[rev-vdW-DF2] reaction N2* → 2 N* on Ru/Si-terminated CsCl-type RuSi(110) (remark: this method missed its lab check; a much lower path may exist): E_TS − E_IS, with the adsorbed reactant as initial state = 2.58 eV, apparent activation barrier, referenced to the gas-phase reactant = 2.03 eV
[r²SCAN-D4//ωB97X-D3(BJ)] gas-phase dissociation InMe(nPr) → In(nPr) + CH3 (remark: not checked against measurements): BDE at 0 K = 1.15 eV
[r²SCAN+rVV10//rev-vdW-DF2] HN(CH3)2 adsorbed on Mo/N-terminated β-Mo2N(001) (remark: the same calculation in rev-vdW-DF2 missed its lab check): adsorbate binding energy (negative = attractive) = -1.63 eV, energy of formation from CH4(g), NH3(g) and H2(g) = 0.48 eV
[r²SCAN-D4//ωB97X-D3(BJ)] electron-impact ion-pair formation from gas-phase SnH2Br2 giving SnH2Br⁺ and Br⁻ (remark: not checked against measurements): thermodynamic threshold (T = 0 K) = 7.79 eV